{"compound": "CuNi2Hf", "space_group": "I4/mmm, No. 139", "system": "Sc substitutional on Hf (Sc_Hf), site fraction 1/8", "method": "DFT-r2SCAN", "substitution energy [eV]": 0.18}
{"compound": "wadsleyite (magnesium orthosilicate)", "space_group": "Imma, No. 74", "system": "Bi substitutional on Mg (Bi_Mg) (site 1 of 3), site fraction 1/8", "method": "DFT-PBEsol", "substitution energy [eV]": 7.61}
{"compound": "WNbS4", "space_group": "R3m, No. 160", "system": "As substitutional on S (As_S) (site 3 of 8), site fraction 1/24", "method": "DFT-r2SCAN", "remark": "doubtful: it includes the strain energy of another functional's geometry", "substitution energy [eV]": 2.32}
{"compound": "TaRu2In", "space_group": "P4/mmm", "system": "Cd substituting for In, 1 in 8", "method": "DFT-PBEsol", "substitution energy [eV]": 0.18}
{"compound": "chromium antimony triselenide", "space_group": "Pnma, No. 62", "system": "Ti substitutional on Cr (Ti_Cr), site fraction 1/8", "method": "DFT-PBEsol", "substitution energy [eV]": -1.41}
{"compound": "B2 FeCo", "space_group": "Pm-3m, No. 221", "system": "Pb substitutional on Fe (Pb_Fe), site fraction 1/16", "method": "DFT-r2SCAN", "substitution energy [eV]": 2.52}
{"compound": "AlTi2C MAX phase", "space_group": "P63/mmc, No. 194", "system": "Cd substitutional on Ti (Cd_Ti), site fraction 1/16", "method": "DFT (LDA)", "remark": "doubtful: it includes the strain energy of another functional's geometry", "substitution energy [eV]": 3.75}
{"compound": "InIr2Mg", "space_group": "Fm-3m, No. 225", "system": "Ca substitutional on Mg (Ca_Mg), site fraction 1/8", "method": "DFT-PBEsol", "substitution energy [eV]": 0.69}
{"compound": "wurtsalt ZrZnN2", "system": "P substitutional on N (P_N) (6-fold site), site fraction 1/18", "method": "AM05", "remark": "doubtful: it includes the strain energy of another functional's geometry", "substitution energy [eV]": 1.62}
{"compound": "ordered Cd0.5Zn0.5S0.75Se0.25", "space_group": "Amm2, No. 38", "system": "P substitutional on S (P_S) (site 2 of 2), site fraction 1/12", "method": "DFT-r2SCAN", "substitution energy [eV]": 2.53}
{"compound": "PdCaSi", "space_group": "P21/c, No. 14", "system": "Co substitutional on Pd (Co_Pd), site fraction 1/8", "method": "PET-OMat-S (machine-learned potential)", "substitution energy [eV]": 1.16}
{"compound": "Nb3Au", "space_group": "Pm-3n", "system": "Sc substituting for Nb, 1 in 24", "method": "DFT-PBEsol", "substitution energy [eV]": -0.43}
{"compound": "AlRh6V", "space_group": "P4/mmm, No. 123", "system": "Au substitutional on Rh (Au_Rh) (site 2 of 2), site fraction 1/24", "method": "DFT-r2SCAN", "substitution energy [eV]": 0.52}
{"compound": "Hf2Pt2S3Se5", "space_group": "P3m1", "system": "Ta substituting for Hf (site 2 of 2), 1 in 8", "method": "DFT (LDA)", "remark": "doubtful: it includes the strain energy of another functional's geometry", "substitution energy [eV]": 1.80}
{"compound": "ordered Ag2Te0.5Se2.5", "space_group": "I4/m, No. 87", "system": "Bi substitutional on Se (Bi_Se) (next to 5 Ag and 1 Te), site fraction 1/15", "method": "DFT-r2SCAN", "substitution energy [eV]": 0.42}
{"compound": "Al9Ni2", "space_group": "P21/c, No. 14", "system": "Hg substitutional on Al (Hg_Al) (site 5 of 5), site fraction 1/36", "method": "rev-vdW-DF2", "remark": "doubtful: it includes the strain energy of another functional's geometry", "substitution energy [eV]": 0.75}
{"compound": "Sr5Sn3", "space_group": "Fmmm", "system": "Si substituting for Sn (8-fold site), 1 in 12", "method": "DFT-r2SCAN", "substitution energy [eV]": 1.29}
{"compound": "PbSi3", "space_group": "P-4m2, No. 115", "system": "Ga substitutional on Pb (Ga_Pb), site fraction 1/8", "method": "DFT-r2SCAN", "substitution energy [eV]": -0.75}
{"compound": "Mo3V8Hf", "space_group": "P3m1, No. 156", "system": "Ta substitutional on vanadium (Ta_V) (site 4 of 4), site fraction 1/24", "method": "r²SCAN+rVV10", "substitution energy [eV]": 0.60}
{"compound": "CdZnSSe", "space_group": "Pmn21", "system": "Cl substituting for Se, 1 in 8", "method": "r²SCAN+SOC", "remark": "doubtful: it includes the strain energy of another functional's geometry", "substitution energy [eV]": 1.11}
{"compound": "La4SbSe3", "space_group": "Pmmm, No. 47", "system": "S substitutional on Se (S_Se) (site 2 of 2), site fraction 1/12", "method": "DFT-PBEsol", "substitution energy [eV]": -0.25}
{"compound": "Mg5P8", "space_group": "C2/m, No. 12", "system": "Na substitutional on Mg (Na_Mg) (site 3 of 3), site fraction 1/20", "method": "DFT (LDA)", "remark": "doubtful: it includes the strain energy of another functional's geometry", "substitution energy [eV]": 1.25}
{"compound": "ordered InP0.25As0.25Sb0.5", "space_group": "P-4m2, No. 115", "system": "Sn substitutional on Sb (Sn_Sb), site fraction 1/8", "method": "MS0", "remark": "doubtful: it includes the strain energy of another functional's geometry", "substitution energy [eV]": 0.69}
{"compound": "wurtzite zinc oxide", "space_group": "P63mc, No. 186", "system": "As substitutional on Zn (As_Zn), site fraction 1/24", "method": "DFT-r2SCAN", "substitution energy [eV]": 3.58}
{"compound": "Cd6STe5", "space_group": "C222, No. 21", "system": "Se substitutional on Te (Se_Te) (site 1 of 3), site fraction 1/20", "method": "DFT (LDA)", "remark": "doubtful: it includes the strain energy of another functional's geometry", "substitution energy [eV]": -0.45}
{"compound": "HgTe", "space_group": "F-43m", "system": "Sb substituting for Hg, 1 in 16", "method": "PET-OMat-S (machine-learned potential)", "substitution energy [eV]": 0.82}
{"compound": "Pd2Y3", "space_group": "R-3, No. 148", "system": "Hf substitutional on Y (Hf_Y) (10-fold site), site fraction 1/18", "method": "optB88-vdW", "remark": "doubtful: it includes the strain energy of another functional's geometry", "substitution energy [eV]": 0.73}
{"compound": "Au2BaSiSe4", "space_group": "I222, No. 23", "system": "Sn substitutional on Si (Sn_Si), site fraction 1/4", "method": "DFT-r2SCAN", "substitution energy [eV]": 0.36}
{"compound": "AgNi2VS4", "space_group": "P-42m", "system": "Cd substituting for V, 1 in 4", "method": "MACE-MPA-0 (machine-learned potential)", "substitution energy [eV]": 3.64}
{"compound": "Ag2O3", "space_group": "Fdd2", "system": "V substituting for Ag, 1 in 12", "method": "DFT-r2SCAN", "substitution energy [eV]": -7.44}
{"compound": "Ti5ZrC6", "space_group": "C2/m, No. 12", "system": "B substitutional on C (B_C) (site 1 of 2), site fraction 1/18", "method": "PET-MAD-S 1.6 (machine-learned potential)", "substitution energy [eV]": 1.30}
{"compound": "Zn2RhTi3", "space_group": "P4mm, No. 99", "system": "Cd substitutional on Zn (Cd_Zn) (next to 1 Rh, 9 Ti and 4 Zn), site fraction 1/8", "method": "DFT-HSE06", "substitution energy [eV]": 0.70}